Calculated properties

Compound  Space group  System  Functional  Result  expt.
In₇OsAs₈S₃₂  No. 5  -  DFT-r2SCAN  B0 18 GPa  -
Zn₂InPN₄  No. 31  (230) facet  r²SCAN+rVV10  γ_surf 1.7 J m⁻²  -
1T-CrSe₂  -  -  r²SCAN+U+rVV10  shear modulus G 20 GPa; modulus of elasticity in tension 52 GPa  -
ilmenite NaBiO₃  No. 148  against: water  G0W0@r²SCAN  computed QP gap at the G0W0 level 3.06 eV  band gap = 2.53 eV